First-principles data

r²SCAN gives orthorhombic Ce3UB3C5 in Pmm2 a mean distance from Ce to its 11 nearest neighbours of 2.699 Å.